Simulation summary

Q: What does r2SCAN give for an O atom (bonded to 1 In and 2 Ga; 2.57 Å from the defect) at an O vacancy holding one H (charge -1; as H on metal; the missing O was bonded to 1 In, 2 Ga and 1 Zn; nearest metals Ga at 1.8 Å, In at 2.5 Å, Ga at 2.5 Å, Zn at 2.7 Å and Zn at 2.9 Å) in low-density a-InGaZnO4 (ρ = 5.53 g/cm³) (remark: not checked against measurements; a learned potential made the glass; it may ionize in a larger cell; metals trap two of the electrons, and in HSE06 such forms are almost never as stable as charge +1; includes a lasting rearrangement of the glass; without the cell's charged background, about 0.2 eV higher per unit of positive charge; with the core hole its sign may differ)?
A: The ΔE_B(O 1s, initial state) with respect to the pristine-film O average is 0.38 eV and the defect-induced initial-state shift in the O 1s binding energy of the same atom is 0.13 eV.